{"formula": "amorphous SiO2 with a methylated surface, used as a model of SiOCH, having 2.8 Si-CH3 and 1.4 OH per square nanometer", "case": "RuO4 adsorbed on a full inhibitor layer of 1,3-dimethylimidazol-2-ylidene (bound by IMe + H* → C5H9N2*; 0.7 per nm²), in-plane cell area 1.45 nm²", "xc": "HSE06-D3(BJ)//r2SCAN+rVV10", "remark": "not checked against measurements; one patch of a glass that a learned potential made; the slab may have a lower form", "adsorption energy of the intact molecule, negative when bound [eV]": -0.48}